Relaxed structures from a DFT study of these cases:
- B on C's site with added H near the interface of SiO2 on 4H-SiC(11-20)
- B on C's site near the interface of SiO2 on 4H-SiC(11-20)

They can include metastable forms and reference structures, such as a clean host or a free molecule. Learned potentials proposed many of the starting structures, and made any amorphous part.

A periodic cell (BC79H4O57Si106, charge +3), relaxed in r2SCAN:
247
Lattice="10.6618 0 0 0 10.0772 0 0.455 0.5969 26.1351" pbc="T T T"
C 2.843 2.076 0.543
C 8.099 2.101 0.502
Si 2.824 0.162 0.588
C 4.564 7.075 0.633
Si 6.357 7.611 0.642
C 6.423 9.513 0.63
Si 8.13 0.211 0.707
Si 1.034 2.622 0.73
Si 6.331 2.72 0.742
C 0.945 4.52 0.741
Si 4.579 5.184 0.68
Si 9.93 5.337 0.742
C 10.063 7.21 0.721
C 1.099 9.51 0.723
C 6.343 4.591 0.786
Si 1.187 7.646 0.853
Si 3.712 2.659 2.146
Si 9.031 2.714 2.099
Si 5.466 0.138 2.16
Si 0.137 0.157 2.203
C 0.138 2.041 2.233
C 5.474 2.026 2.238
C 3.7 4.543 2.21
C 9.042 4.605 2.234
Si 1.926 5.147 2.245
C 7.288 7.095 2.201
Si 3.738 7.704 2.216
Si 9.061 7.755 2.21
C 3.691 9.606 2.169
C 9.031 9.643 2.216
Si 7.262 5.209 2.271
C 2.002 7.023 2.339
Si 2.82 0.155 3.711
Si 8.146 0.179 3.736
C 2.813 2.045 3.712
C 8.154 2.071 3.696
Si 4.598 5.183 3.745
C 4.632 7.082 3.747
Si 6.399 7.715 3.737
C 1.049 9.592 3.736
C 6.378 9.598 3.715
Si 1.033 2.664 3.758
Si 6.371 2.667 3.751
C 1.036 4.545 3.783
C 6.369 4.556 3.786
Si 9.929 5.194 3.767
C 9.936 7.095 3.757
Si 1.054 7.702 3.783
Si 0.155 0.15 5.271
Si 5.489 0.148 5.256
C 0.152 2.038 5.297
C 5.488 2.04 5.294
Si 3.711 2.665 5.254
Si 9.041 2.673 5.256
C 3.712 4.554 5.291
C 9.042 4.558 5.302
Si 1.938 5.182 5.293
Si 7.267 5.187 5.3
C 1.947 7.076 5.306
C 7.276 7.082 5.288
Si 3.72 7.706 5.265
Si 9.045 7.712 5.28
C 3.714 9.592 5.26
C 9.039 9.602 5.276
C 2.826 2.04 6.809
C 8.155 2.041 6.815
Si 1.047 2.662 6.82
Si 6.38 2.663 6.82
C 1.05 4.548 6.835
C 6.382 4.551 6.844
Si 4.61 5.181 6.816
Si 9.938 5.183 6.82
C 4.613 7.075 6.815
C 9.938 7.079 6.824
Si 1.051 7.704 6.807
Si 6.386 7.705 6.808
C 1.05 9.592 6.818
C 6.381 9.591 6.808
Si 2.825 10.225 6.784
Si 8.155 10.227 6.804
Si 3.721 2.664 8.335
Si 9.047 2.66 8.349
Si 1.944 5.175 8.35
C 1.943 7.071 8.339
Si 3.712 7.703 8.316
Si 9.043 7.702 8.339
C 3.719 9.588 8.334
Si 0.154 10.224 8.344
Si 5.499 10.22 8.336
C 0.159 2.035 8.375
C 5.496 2.036 8.377
C 9.052 4.546 8.367
C 3.725 4.551 8.374
Si 7.28 5.178 8.361
C 7.274 7.072 8.363
C 9.046 9.588 8.351
Si 1.032 7.702 9.829
Si 2.812 10.232 9.829
C 2.827 2.046 9.883
C 8.165 2.032 9.914
Si 1.042 2.651 9.907
Si 6.392 2.653 9.906
C 1.062 4.534 9.899
C 6.402 4.543 9.923
Si 4.634 5.168 9.893
Si 9.946 5.171 9.883
C 4.635 7.062 9.89
C 9.925 7.066 9.89
Si 6.407 7.703 9.886
C 1.048 9.588 9.895
C 6.394 9.584 9.888
Si 8.173 10.215 9.88
C 1.929 7.059 11.323
Si 3.648 7.758 11.261
Si 3.72 2.602 11.423
Si 9.056 2.652 11.442
C 9.078 4.542 11.444
Si 1.956 5.163 11.408
Si 7.299 5.163 11.444
Si 9.086 7.701 11.434
C 3.713 9.611 11.361
C 9.066 9.581 11.429
Si 5.505 10.214 11.405
C 5.503 2.029 11.473
C 10.822 2.016 11.487
C 3.75 4.551 11.468
C 7.268 7.058 11.472
Si 10.842 10.199 11.451
C 2.804 1.93 12.915
Si 10.013 5.178 12.937
Si 1.197 7.676 12.922
C 6.404 9.599 12.939
Si 8.166 10.207 12.944
C 8.157 2.033 13.016
Si 1.077 2.635 13.014
Si 6.383 2.594 13.045
C 1.134 4.523 12.976
C 6.447 4.538 13.037
Si 4.645 4.852 13.048
C 10.038 7.061 12.983
Si 6.403 7.736 12.987
C 1.075 9.54 13.039
Si 2.844 10.121 12.951
B 3.993 7.719 13.362
C 2.691 6.942 13.972
C 3.908 9.185 14.22
Si 2.198 5.211 14.38
Si 9.062 7.712 14.427
C 9.051 9.538 14.436
Si 3.627 2.418 14.46
Si 9.065 2.709 14.475
C 9.132 4.628 14.503
Si 5.513 10.09 14.517
C 5.41 1.904 14.566
C 10.808 2.001 14.58
C 3.82 4.299 14.598
Si 7.337 5.249 14.55
C 7.293 7.112 14.561
Si 10.771 10.176 14.55
H 8.529 9.896 15.334
Si 3.383 7.89 15.414
H 2.935 1.885 15.652
O 1.176 5.261 15.663
O 10.069 7.063 15.807
O 6.255 9.418 15.816
O 0.483 2.496 15.94
O 5.542 2.541 15.887
O 6.458 4.909 15.88
Si 10.233 5.275 15.867
O 8.591 2.362 16.017
O 0.484 9.523 16.031
Si 5.04 4.126 16.05
O 4.773 7.283 16.053
Si 6.341 7.792 16.078
O 2.243 7.81 16.528
Si 0.661 8.041 16.642
Si 9.858 2.803 16.972
O 9.871 4.45 17.202
O 4.297 4.52 17.4
O 7.119 7.464 17.451
O 0.377 7.488 18.095
O 9.861 2.066 18.368
Si 4.301 4.393 19.024
Si 7.053 8.104 18.976
O 5.535 8.699 18.998
O 8.356 9.086 19.06
O 2.804 8.209 19.175
O 3.844 2.907 19.365
Si 1.23 7.941 19.442
O 5.821 4.614 19.5
O 3.785 10.485 19.595
O 7.712 2.827 19.673
O 3.315 5.468 19.705
Si 4.132 8.939 19.787
O 0.398 9.292 19.753
Si 9.211 2.292 19.855
O 7.237 7.122 20.224
Si 9.497 9.453 20.183
Si 3.226 1.736 20.267
O 1.619 1.907 20.265
Si 6.762 3.8 20.54
O 1.121 6.716 20.477
O 9.219 0.888 20.618
O 10.119 3.284 20.73
Si 2.302 5.709 20.967
Si 0.913 2.913 21.323
O 7.681 4.846 21.333
O 4.335 8.513 21.326
O 1.709 4.308 21.446
O 9.413 8.525 21.466
O 5.867 3.034 21.61
Si 7.181 6.335 21.642
O 3.64 1.784 21.823
O 3.068 6.385 22.213
O 5.658 6.365 22.169
Si 4.376 7.309 22.409
Si 4.971 2.179 22.628
O 0.93 2.21 22.788
O 8.114 6.89 22.84
Si 8.861 8.315 22.946
O 5.786 0.863 23.037
O 7.808 9.458 23.321
O 8.013 1.984 23.915
O 4.452 7.932 23.888
Si 7.082 0.653 23.968
O 4.588 2.996 23.958
O 10.018 3.726 24.036
O 10.114 8.275 23.971
Si 0.832 3.076 24.15
O 2.206 3.958 24.307
O 7.578 4.53 24.419
Si 8.615 3.262 24.712
Si 3.646 3.672 25.066
Si 3.977 8.353 25.356
Si 10.305 8.968 25.404
O 4.295 5.108 25.505
Si 7.778 5.778 25.465
O 7.468 7.408 25.456
O 0.992 9.939 25.52
O 3.872 9.988 25.453
O 9.181 10.124 25.532
O 6.424 10.537 25.461
O 0.749 2.416 25.633
O 9.388 5.643 25.642
H 6 2.891 25.721
O 2.488 7.735 25.671
H 1.925 5.511 26.002

A periodic cell (BC79H4O57Si106, charge +2, net moment 1 μB), relaxed in r2SCAN:
247
Lattice="10.6618 0 0 0 10.0772 0 0.455 0.5969 26.1351" pbc="T T T"
C 8.098 2.108 0.505
Si 2.814 0.163 0.6
C 2.836 2.081 0.553
C 4.561 7.082 0.634
Si 6.353 7.622 0.647
C 6.422 9.518 0.637
Si 8.122 0.213 0.708
Si 1.029 2.632 0.744
Si 6.33 2.726 0.75
C 0.942 4.528 0.746
Si 4.575 5.192 0.688
Si 9.929 5.35 0.748
C 10.062 7.22 0.72
C 1.098 9.513 0.737
C 6.34 4.597 0.792
Si 1.188 7.667 0.852
Si 9.03 2.725 2.105
Si 5.459 0.144 2.161
Si 0.137 0.17 2.198
C 5.47 2.033 2.243
C 0.131 2.053 2.241
Si 3.709 2.666 2.155
C 3.696 4.549 2.215
C 9.037 4.615 2.238
C 7.284 7.103 2.204
Si 3.73 7.711 2.22
Si 9.059 7.767 2.207
C 3.686 9.614 2.176
C 9.028 9.653 2.215
Si 1.923 5.158 2.251
Si 7.26 5.22 2.278
C 1.996 7.027 2.337
Si 2.813 0.162 3.718
Si 8.142 0.188 3.735
C 2.808 2.054 3.718
C 8.148 2.08 3.7
Si 4.594 5.192 3.749
C 4.627 7.092 3.748
Si 6.393 7.725 3.738
C 1.042 9.601 3.739
C 6.372 9.608 3.719
Si 1.027 2.674 3.763
Si 6.367 2.675 3.757
C 1.031 4.554 3.787
C 6.364 4.564 3.791
Si 9.925 5.204 3.77
C 9.93 7.105 3.757
Si 1.049 7.712 3.779
Si 0.15 0.158 5.273
Si 5.481 0.157 5.261
C 0.147 2.047 5.302
C 5.482 2.049 5.3
Si 3.705 2.674 5.261
Si 9.036 2.682 5.26
C 3.707 4.563 5.296
C 9.037 4.567 5.305
Si 1.932 5.193 5.295
Si 7.262 5.196 5.304
C 1.94 7.087 5.303
C 7.27 7.092 5.289
Si 3.714 7.715 5.267
Si 9.039 7.722 5.279
C 3.706 9.603 5.268
C 9.032 9.612 5.279
Si 2.818 0.157 6.798
Si 8.147 0.158 6.807
C 8.149 2.05 6.819
C 2.821 2.051 6.817
Si 1.042 2.672 6.824
Si 6.374 2.672 6.827
C 1.046 4.557 6.838
C 6.376 4.56 6.849
Si 4.604 5.193 6.821
Si 9.934 5.192 6.822
C 4.604 7.087 6.812
C 9.932 7.089 6.822
Si 1.046 7.714 6.804
Si 6.376 7.713 6.809
C 1.041 9.602 6.822
C 6.372 9.6 6.815
Si 3.715 2.676 8.346
C 1.936 7.083 8.328
Si 3.709 7.713 8.321
Si 9.032 7.708 8.335
Si 0.147 10.235 8.348
Si 5.487 10.228 8.346
C 0.155 2.046 8.379
C 5.491 2.045 8.385
Si 9.042 2.667 8.352
C 3.723 4.563 8.38
C 9.048 4.553 8.368
Si 1.943 5.188 8.352
Si 7.275 5.185 8.365
C 7.267 7.08 8.359
C 3.708 9.601 8.351
C 9.037 9.596 8.355
Si 1.019 7.713 9.813
C 8.161 2.035 9.917
C 2.827 2.059 9.894
Si 1.046 2.661 9.909
Si 6.386 2.658 9.916
C 1.061 4.544 9.902
C 6.401 4.548 9.929
Si 4.632 5.189 9.906
Si 9.946 5.174 9.882
C 4.626 7.079 9.869
C 9.914 7.071 9.878
Si 6.391 7.705 9.879
C 1.036 9.601 9.899
C 6.38 9.59 9.903
Si 2.809 10.245 9.865
Si 8.158 10.219 9.884
C 1.915 7.079 11.28
Si 3.661 7.763 11.293
Si 3.726 2.639 11.434
Si 9.056 2.646 11.443
C 9.084 4.538 11.446
Si 1.973 5.179 11.403
Si 9.083 7.696 11.421
C 3.698 9.613 11.401
C 9.044 9.576 11.436
Si 5.477 10.216 11.422
C 5.503 2.031 11.487
C 10.823 2.022 11.492
C 3.761 4.566 11.475
Si 7.3 5.148 11.455
C 7.266 7.051 11.461
Si 10.828 10.204 11.455
C 2.805 1.966 12.917
Si 10.025 5.177 12.933
Si 1.213 7.677 12.873
C 8.157 2.005 13.015
Si 6.401 2.617 13.046
Si 1.083 2.651 13.014
C 1.145 4.538 12.985
C 6.477 4.503 13.045
B 4.124 6.905 13.047
C 10.049 7.06 12.964
Si 6.427 7.695 12.976
C 1.067 9.544 13.039
C 6.338 9.561 12.973
Si 2.823 10.175 12.971
Si 8.144 10.186 12.956
Si 4.689 4.974 13.122
C 2.749 6.871 13.85
Si 2.211 5.179 14.426
Si 9.081 7.703 14.404
C 3.792 9.518 14.437
C 9.052 9.527 14.44
Si 3.642 2.419 14.471
Si 9.066 2.694 14.467
C 9.145 4.616 14.5
Si 7.351 5.23 14.54
C 7.318 7.101 14.539
Si 10.772 10.176 14.545
C 5.449 1.946 14.58
C 10.812 2 14.579
C 3.821 4.269 14.631
Si 5.518 10.151 14.577
Si 3.452 7.904 15.24
H 8.535 9.872 15.344
H 2.966 1.827 15.649
O 1.173 5.25 15.692
O 10.07 7.053 15.787
O 6.301 9.432 15.828
O 0.481 2.494 15.944
O 5.585 2.567 15.905
O 6.462 4.937 15.878
Si 10.229 5.262 15.865
O 4.812 7.315 15.932
O 8.59 2.352 16.012
Si 6.38 7.801 16.044
O 0.488 9.522 16.03
Si 5.047 4.14 16.053
O 2.252 7.753 16.298
Si 0.699 8.018 16.566
Si 9.851 2.799 16.967
O 9.854 4.446 17.204
O 4.327 4.542 17.417
O 7.115 7.454 17.437
O 0.485 7.45 18.025
O 9.853 2.066 18.366
Si 4.338 4.393 19.034
Si 7.078 8.098 18.961
O 5.577 8.728 19.002
O 8.399 9.057 19.039
O 2.86 8.213 19.087
O 3.859 2.913 19.374
Si 1.292 7.93 19.381
O 5.861 4.596 19.502
O 3.795 10.488 19.595
O 7.717 2.786 19.727
O 3.371 5.475 19.732
O 0.433 9.263 19.692
Si 4.159 8.943 19.764
Si 9.227 2.271 19.863
O 7.251 7.114 20.209
Si 9.543 9.424 20.16
Si 3.242 1.738 20.274
O 1.634 1.907 20.273
O 1.183 6.733 20.446
O 9.271 0.857 20.603
Si 6.78 3.793 20.568
O 10.129 3.272 20.734
Si 2.335 5.711 20.972
Si 0.926 2.914 21.329
O 7.7 4.852 21.342
O 4.315 8.495 21.301
O 1.714 4.316 21.429
O 9.468 8.504 21.45
O 5.858 3.068 21.642
Si 7.195 6.344 21.639
O 3.655 1.779 21.828
O 3.081 6.375 22.235
O 5.671 6.383 22.162
Si 4.382 7.315 22.414
Si 4.978 2.18 22.648
O 0.942 2.221 22.795
O 8.126 6.912 22.827
Si 8.888 8.329 22.931
O 5.808 0.869 23.03
O 7.839 9.487 23.271
O 8.018 2 23.912
O 4.453 7.955 23.883
Si 7.105 0.656 23.969
O 4.578 2.984 23.977
O 10.019 3.734 24.034
O 10.125 8.288 23.969
Si 0.832 3.086 24.161
O 2.209 3.965 24.308
O 7.58 4.544 24.422
Si 8.616 3.274 24.723
Si 3.641 3.673 25.084
Si 3.977 8.365 25.36
Si 10.311 8.989 25.404
O 6.433 10.521 25.446
O 4.297 5.111 25.508
Si 7.776 5.786 25.478
O 7.463 7.415 25.457
O 0.984 9.953 25.51
O 3.873 10 25.459
O 9.158 10.121 25.526
O 0.744 2.431 25.642
O 9.386 5.646 25.648
H 6 2.897 25.728
O 2.491 7.742 25.669
H 1.923 5.52 26.01

A periodic cell (BC79H4O57Si106, net moment 1 μB), relaxed in r2SCAN:
247
Lattice="10.6618 0 0 0 10.0772 0 0.455 0.5969 26.1351" pbc="T T T"
C 2.834 2.072 0.548
C 8.092 2.1 0.509
Si 2.811 0.151 0.602
C 4.556 7.073 0.635
C 6.415 9.512 0.645
Si 8.116 0.204 0.719
Si 1.025 2.622 0.745
C 0.936 4.518 0.748
Si 4.57 5.184 0.697
C 10.057 7.211 0.723
Si 6.348 7.614 0.654
C 1.094 9.503 0.738
Si 6.324 2.718 0.758
C 6.336 4.59 0.798
Si 9.924 5.34 0.758
Si 1.183 7.657 0.861
Si 9.026 2.716 2.116
Si 5.456 0.134 2.173
Si 0.135 0.159 2.205
C 0.128 2.042 2.239
C 5.467 2.022 2.245
Si 3.704 2.656 2.161
C 3.692 4.538 2.217
C 9.034 4.606 2.242
C 7.281 7.095 2.204
Si 3.727 7.7 2.225
Si 9.056 7.757 2.217
C 3.683 9.605 2.173
C 9.025 9.644 2.218
Si 1.919 5.147 2.26
Si 7.256 5.211 2.288
C 1.993 7.017 2.338
Si 2.811 0.151 3.725
Si 8.141 0.177 3.747
C 2.805 2.043 3.715
C 8.146 2.07 3.7
C 4.626 7.081 3.74
Si 6.392 7.714 3.748
C 1.04 9.591 3.738
C 6.371 9.597 3.72
Si 1.024 2.663 3.77
Si 6.364 2.665 3.767
C 1.029 4.543 3.788
C 6.362 4.554 3.793
Si 4.59 5.181 3.76
Si 9.922 5.194 3.781
C 9.928 7.095 3.757
Si 1.048 7.701 3.789
Si 0.15 0.146 5.284
Si 5.481 0.145 5.273
C 0.146 2.036 5.3
C 5.482 2.038 5.299
Si 3.703 2.662 5.27
Si 9.035 2.671 5.272
C 3.706 4.551 5.296
C 9.036 4.556 5.307
Si 1.931 5.18 5.308
Si 7.26 5.185 5.318
C 1.939 7.076 5.301
C 7.27 7.081 5.288
Si 3.715 7.702 5.268
Si 9.039 7.71 5.291
C 3.706 9.592 5.261
C 9.032 9.602 5.279
C 2.821 2.038 6.81
C 8.15 2.04 6.818
Si 1.043 2.659 6.835
Si 6.373 2.661 6.84
C 1.047 4.546 6.838
Si 4.603 5.18 6.838
Si 9.934 5.181 6.837
C 4.605 7.073 6.788
C 9.932 7.078 6.82
Si 1.047 7.7 6.818
Si 6.376 7.7 6.822
C 1.044 9.59 6.817
C 6.375 9.588 6.813
Si 2.822 10.221 6.805
Si 8.149 10.224 6.82
C 6.378 4.55 6.85
C 1.938 7.069 8.328
Si 3.719 7.693 8.312
Si 9.032 7.697 8.348
C 3.714 9.585 8.335
C 0.157 2.033 8.376
C 5.494 2.033 8.381
Si 3.715 2.664 8.356
Si 9.046 2.657 8.365
C 3.724 4.548 8.384
C 9.052 4.543 8.37
Si 1.946 5.173 8.369
Si 7.275 5.176 8.385
C 7.268 7.071 8.361
C 9.042 9.586 8.352
Si 0.155 10.221 8.36
Si 5.492 10.214 8.36
C 4.631 7.058 9.812
Si 1.02 7.694 9.833
C 2.829 2.043 9.881
C 8.166 2.027 9.913
Si 1.056 2.65 9.918
Si 6.387 2.651 9.929
C 1.069 4.532 9.908
C 6.404 4.541 9.927
Si 4.627 5.162 9.946
Si 9.947 5.169 9.9
C 9.913 7.064 9.873
Si 6.391 7.691 9.906
C 1.048 9.585 9.891
C 6.391 9.578 9.898
Si 2.824 10.236 9.867
Si 8.167 10.209 9.896
Si 3.649 7.742 11.225
C 1.907 7.054 11.288
Si 3.736 2.642 11.435
Si 9.062 2.651 11.45
C 9.068 4.539 11.447
Si 2.014 5.152 11.426
Si 9.081 7.688 11.431
C 3.712 9.602 11.371
C 9.066 9.575 11.431
Si 5.496 10.205 11.437
C 5.511 2.017 11.474
C 10.828 2.012 11.485
C 3.808 4.529 11.534
Si 7.259 5.153 11.491
C 7.276 7.061 11.481
Si 10.847 10.191 11.458
C 2.813 1.934 12.895
Si 10.03 5.17 12.928
Si 1.232 7.659 12.901
C 8.168 2.029 13.005
Si 1.104 2.637 13.01
Si 6.388 2.643 13.04
C 1.143 4.518 12.976
C 6.358 4.519 13.034
B 4.686 4.818 13.047
C 10.059 7.053 12.96
C 1.09 9.531 13.02
C 6.406 9.617 12.976
Si 2.869 10.128 12.983
Si 8.164 10.213 12.954
Si 4.314 6.85 13.134
Si 6.467 7.753 13.054
C 2.61 6.919 14.027
Si 3.663 2.446 14.422
Si 2.236 5.164 14.397
Si 9.117 7.704 14.415
C 3.824 9.473 14.42
C 9.085 9.531 14.429
Si 9.074 2.701 14.451
C 3.889 4.304 14.472
C 9.136 4.614 14.489
Si 7.311 5.246 14.506
Si 10.803 10.166 14.522
C 5.458 1.943 14.563
C 10.819 1.987 14.571
C 7.391 7.114 14.589
Si 5.505 10.144 14.565
Si 3.422 7.96 15.312
H 8.565 9.877 15.331
H 2.969 1.948 15.632
O 1.204 5.129 15.696
Si 10.263 5.239 15.839
O 10.173 7.032 15.779
O 6.316 9.435 15.823
O 5.594 2.605 15.874
Si 5.034 4.177 15.948
O 6.457 4.976 15.878
O 8.592 2.347 16
O 0.486 2.444 15.956
O 4.806 7.323 16
Si 6.377 7.803 16.037
O 0.529 9.504 16.003
O 2.334 7.816 16.522
Si 0.755 8.02 16.583
Si 9.855 2.79 16.943
O 9.865 4.433 17.192
O 4.3 4.537 17.345
O 7.111 7.479 17.458
O 0.425 7.523 18.061
O 9.845 2.069 18.362
Si 4.308 4.411 18.947
Si 7.064 8.126 18.953
O 5.56 8.748 19.028
O 8.371 9.106 19.068
O 2.83 8.232 19.203
O 3.845 2.936 19.35
Si 1.249 7.96 19.406
O 5.817 4.623 19.481
O 3.797 10.515 19.608
O 7.703 2.822 19.695
O 3.324 5.478 19.665
Si 9.213 2.303 19.84
Si 4.152 8.971 19.794
O 0.416 9.301 19.763
O 7.243 7.149 20.216
Si 9.515 9.47 20.18
Si 3.233 1.772 20.255
O 1.623 1.93 20.262
O 1.129 6.728 20.442
Si 6.751 3.819 20.526
O 9.243 0.906 20.623
O 10.118 3.304 20.718
Si 2.316 5.726 20.92
Si 0.913 2.941 21.311
O 7.675 4.868 21.315
O 4.353 8.553 21.341
O 1.715 4.333 21.424
O 9.422 8.551 21.473
O 5.863 3.073 21.621
Si 7.183 6.359 21.624
O 3.642 1.82 21.817
O 3.078 6.405 22.171
O 5.663 6.389 22.162
Si 4.379 7.331 22.402
Si 4.971 2.205 22.631
O 0.928 2.242 22.779
O 8.117 6.906 22.825
Si 8.857 8.333 22.946
O 5.788 0.89 23.036
O 7.792 9.471 23.31
O 8.01 1.994 23.919
O 4.434 7.93 23.89
Si 7.077 0.663 23.981
O 4.578 3.008 23.964
O 10.009 3.731 24.042
O 10.101 8.287 23.977
Si 0.827 3.089 24.155
O 2.205 3.967 24.306
O 7.576 4.538 24.427
Si 8.61 3.266 24.734
Si 3.637 3.672 25.085
Si 3.967 8.35 25.366
Si 10.302 8.982 25.414
O 4.291 5.108 25.513
Si 7.77 5.778 25.486
O 7.456 7.406 25.459
O 0.977 9.943 25.509
O 3.863 9.986 25.456
O 9.153 10.118 25.532
O 6.415 10.534 25.46
O 0.746 2.425 25.632
H 5.997 2.902 25.729
O 9.381 5.641 25.654
O 2.48 7.731 25.673
H 1.917 5.513 26.013

A periodic cell (BC79H4O57Si106, charge +3), relaxed in HSE06:
247
Lattice="10.6618 0 0 0 10.0772 0 0.455 0.5969 26.1351" pbc="T T T"
C 8.123 2.107 0.533
Si 2.824 0.149 0.616
C 2.851 2.068 0.59
C 6.439 9.517 0.625
Si 8.142 0.208 0.717
Si 4.596 5.182 0.708
C 4.577 7.071 0.651
C 10.078 7.214 0.743
Si 6.369 7.617 0.659
C 1.104 9.506 0.747
Si 1.051 2.631 0.771
Si 6.355 2.724 0.765
C 0.964 4.526 0.784
C 6.361 4.593 0.823
Si 9.952 5.348 0.779
Si 1.201 7.664 0.885
Si 9.051 2.725 2.123
Si 5.479 0.145 2.155
Si 0.156 0.169 2.211
Si 3.729 2.663 2.172
C 3.716 4.547 2.241
C 7.304 7.105 2.222
Si 3.75 7.709 2.233
Si 9.079 7.769 2.222
C 3.705 9.612 2.194
C 9.047 9.655 2.233
C 5.49 2.032 2.261
C 0.149 2.053 2.271
C 9.058 4.616 2.27
Si 1.945 5.159 2.278
Si 7.282 5.222 2.297
C 2.017 7.028 2.375
Si 2.835 0.166 3.728
Si 8.163 0.195 3.743
C 2.828 2.057 3.742
C 8.168 2.087 3.722
Si 6.416 7.731 3.745
C 6.394 9.614 3.723
Si 1.048 2.679 3.782
Si 6.388 2.682 3.763
C 1.052 4.56 3.821
C 6.384 4.57 3.812
Si 4.615 5.198 3.762
Si 9.948 5.212 3.789
C 4.65 7.097 3.77
C 9.954 7.112 3.781
Si 1.072 7.719 3.809
C 1.065 9.607 3.762
Si 0.174 0.17 5.285
Si 5.506 0.17 5.253
C 0.167 2.059 5.33
C 5.501 2.06 5.312
Si 3.725 2.685 5.268
Si 9.058 2.695 5.268
C 3.727 4.574 5.317
C 9.059 4.581 5.329
Si 1.954 5.204 5.32
Si 7.286 5.209 5.31
C 1.966 7.099 5.35
C 7.298 7.104 5.302
Si 3.74 7.725 5.281
Si 9.067 7.735 5.292
C 3.733 9.613 5.285
C 9.058 9.624 5.294
Si 2.84 0.174 6.797
Si 8.18 0.179 6.808
C 2.838 2.065 6.833
C 8.17 2.07 6.834
Si 1.06 2.691 6.842
Si 6.397 2.692 6.821
Si 4.624 5.206 6.827
Si 9.956 5.212 6.836
C 4.635 7.101 6.838
C 9.964 7.107 6.847
Si 1.073 7.731 6.847
Si 6.409 7.732 6.808
C 1.071 9.618 6.848
C 6.404 9.618 6.813
C 1.067 4.578 6.874
C 6.396 4.58 6.861
Si 3.729 2.693 8.342
Si 3.734 7.73 8.328
Si 5.515 10.26 8.313
C 0.174 2.071 8.409
C 5.502 2.071 8.384
Si 9.061 2.697 8.354
C 3.732 4.579 8.396
C 9.068 4.584 8.388
Si 1.955 5.209 8.387
Si 7.299 5.217 8.358
C 1.969 7.107 8.411
C 7.308 7.111 8.364
Si 9.085 7.735 8.356
C 3.742 9.616 8.361
C 9.077 9.622 8.367
Si 0.186 10.258 8.363
Si 2.838 10.259 9.841
C 2.834 2.065 9.906
C 8.164 2.075 9.915
Si 1.043 2.696 9.941
Si 6.403 2.715 9.883
C 6.404 4.591 9.92
Si 4.638 5.201 9.895
Si 9.956 5.209 9.904
C 4.659 7.096 9.893
C 9.979 7.106 9.92
Si 1.085 7.738 9.921
Si 6.429 7.738 9.86
C 1.084 9.626 9.946
C 6.414 9.627 9.867
Si 8.197 10.263 9.868
C 1.075 4.586 9.953
Si 5.559 0.287 11.304
Si 3.716 7.743 11.292
Si 3.692 2.668 11.425
Si 9.041 2.7 11.441
Si 7.295 5.207 11.43
C 7.309 7.107 11.41
Si 9.115 7.74 11.436
C 9.057 9.625 11.425
C 5.487 2.116 11.464
C 10.81 2.085 11.519
C 3.73 4.601 11.474
C 9.062 4.586 11.453
Si 1.942 5.211 11.487
C 2.006 7.114 11.523
C 3.786 9.625 11.46
Si 10.832 10.267 11.467
B 4.716 8.931 12.8
C 2.766 2.053 12.924
Si 6.521 7.768 12.903
C 6.318 9.66 12.916
Si 8.166 10.237 12.935
C 8.113 2.049 12.986
Si 6.373 2.677 13.032
C 6.391 4.608 13.013
Si 9.968 5.231 12.969
C 9.99 7.116 12.982
C 1.032 9.622 13.023
Si 2.753 10.276 12.971
Si 1.026 2.731 13.075
C 1.104 4.627 13.054
Si 4.587 4.831 13.059
Si 1.115 7.748 13.082
C 3.972 9.444 14.076
C 8.993 9.551 14.435
Si 3.581 2.555 14.479
Si 9.004 2.724 14.461
C 9.039 4.607 14.471
Si 7.302 5.295 14.515
C 7.259 7.162 14.462
Si 9.047 7.695 14.484
Si 10.721 10.21 14.538
C 10.751 2.031 14.612
C 5.389 2.071 14.578
C 3.73 4.483 14.633
Si 1.986 5.337 14.612
Si 5.517 10.278 14.589
C 2.006 7.205 14.654
Si 3.535 8.119 15.22
H 8.506 9.933 15.34
H 2.897 2.032 15.679
O 4.835 7.252 15.664
O 0.95 4.999 15.806
O 9.701 6.91 15.798
O 6.23 9.468 15.795
O 5.509 2.701 15.866
O 6.431 5.027 15.858
Si 10.016 5.289 15.929
O 0.53 9.453 15.897
O 8.476 2.318 15.963
O 0.348 2.419 15.993
Si 6.345 7.818 15.98
Si 5.007 4.28 16.061
Si 1.397 8.137 16.284
O 2.886 8.774 16.544
Si 9.699 2.778 16.977
O 9.585 4.405 17.209
O 4.302 4.591 17.437
O 7.008 7.473 17.391
O 1.014 7.285 17.58
O 9.728 2.049 18.365
Si 7.032 8.082 18.941
Si 4.396 4.29 19.045
O 5.58 8.785 19.004
O 8.376 8.982 19.028
Si 1.384 7.7 19.133
O 2.96 8.024 19.204
O 3.88 2.808 19.297
O 5.95 4.408 19.42
O 0.388 8.937 19.405
O 3.671 10.407 19.559
O 3.493 5.347 19.824
Si 4.17 8.916 19.796
Si 9.254 2.154 19.924
O 7.713 2.578 19.969
O 1.149 6.465 20.137
Si 9.611 9.257 20.07
O 7.163 7.06 20.161
Si 3.239 1.685 20.253
O 1.643 1.9 20.296
O 9.492 0.704 20.532
Si 6.798 3.724 20.625
O 10.134 3.188 20.778
Si 2.328 5.653 20.913
O 7.682 4.856 21.333
O 4.411 8.56 21.346
Si 0.943 2.887 21.368
O 9.562 8.41 21.419
O 1.726 4.289 21.483
Si 7.13 6.337 21.616
O 5.791 3.164 21.72
O 3.702 1.716 21.792
O 5.602 6.348 22.143
O 2.973 6.504 22.122
Si 4.341 7.327 22.392
Si 4.975 2.161 22.663
O 0.98 2.21 22.843
O 8.047 6.965 22.784
Si 8.917 8.321 22.885
O 5.871 0.89 23.021
O 7.933 9.538 23.22
O 4.407 7.902 23.894
Si 7.162 0.659 23.96
O 8.061 2.009 23.951
O 4.532 2.896 24.018
O 10.113 8.257 23.979
O 10.051 3.739 24.071
Si 0.858 3.085 24.194
O 2.219 3.978 24.367
O 7.608 4.544 24.457
Si 8.65 3.282 24.753
Si 3.651 3.652 25.117
Si 3.978 8.345 25.372
Si 10.323 8.969 25.406
O 6.479 10.491 25.433
O 4.333 5.075 25.54
Si 7.799 5.782 25.51
O 7.482 7.403 25.483
O 0.995 9.934 25.541
O 3.89 9.978 25.487
O 9.179 10.106 25.546
O 0.766 2.429 25.676
H 6.024 2.887 25.744
O 9.405 5.634 25.691
O 2.501 7.727 25.715
H 1.944 5.517 26.046
